Computed values

β-Si3N4 (0001) facet functionalized with NH2 at 6.0/nm² and NH at 6.0/nm², surface N atom (bonded to H and Si, and to Si of the adsorbate; donating an H bond to N; level with the adsorbate-free surface's top heavy atom) beside the adsorbed product of the step N-SiCl3* + NH3 → N-SiCl2(NH2)* + HCl (earlier: SiCl4 binds at N-H and loses Cl as HCl), 0.67 nm⁻² coverage | PBEsol ΔSCF on r²SCAN+rVV10 geometries (remark: its lab check passed, but had no case like this; the product may have lower forms) | N 1s BE (vs. E_vac of the adsorbate-free surface, one-point calibration to experiment) 401.55 eV | N 1s chemical shift referenced to the substrate's own N 1s line 0.99 eV
OH-terminated α-cristobalite SiO2(101) bearing 4.9 single Si–OH groups per square nanometer, N atom (in C7H20HfN3; bonded to 2 C and Hf; one of 2 alike) of the adsorbed product of the step O-Hf(NEtMe)3* + MeNH2 → O-Hf(NHMe)(NEtMe)2* + HNEtMe (earlier: Hf(NEtMe)4 binds at O-H and loses NEtMe as HNEtMe), 0.61 nm⁻² coverage | HSE06 ΔSCF on r²SCAN+rVV10 geometries (remark: its lab check passed, but had no case like this; the product may have lower forms) | N 1s BE (vs. E_vac of the adsorbate-free surface, one-point calibration to experiment) 402.84 eV